DFT results

ScSiTe (space group P-3m1, #164) by r2SCAN+rVV10 → formation enthalpy -0.77 eV atom⁻¹
thallium magnesium iodide (TlMgI3) (space group Pnma, #62) by DFT-r2SCAN → formation enthalpy -1.04 eV atom⁻¹
VO2(OH)·H2O (space group Pc, #7) by r2SCAN+D4 → formation enthalpy -1.68 eV atom⁻¹
PbO2 (space group P2/m) by DFT-r2SCAN → formation enthalpy -0.88 eV atom⁻¹; vs observed: PbO2 (β, P42/mnm): formation enthalpy -66.12 kcal/mol (298 K)
Sc3Hf6Ti3AsTe23 (space group P31m, #157) by revTPSS → formation enthalpy -0.85 eV atom⁻¹
Re2Au4Al2Si (space group I4/mmm) by DFT-r2SCAN → formation enthalpy -0.18 eV atom⁻¹
half-Heusler LiMgSb by r2SCAN+rVV10 → formation enthalpy -0.68 eV atom⁻¹
BiCoGeO5 (space group Pbam, #55) by r2SCAN+U → formation enthalpy -1.53 eV atom⁻¹
Ba3CaAs2F2 (space group P21) by HSE06+D3 → formation enthalpy -2.37 eV atom⁻¹
SrSi4O9 (space group P321) by DFT-r2SCAN → formation enthalpy -3.06 eV atom⁻¹
Ac2MgGeO6 (space group R32, #155) by DFT-HSE06 → formation enthalpy -2.88 eV atom⁻¹
(As4S6)(S8)3 (space group P1, #1) by r2SCAN+D4 → formation enthalpy -0.01 eV atom⁻¹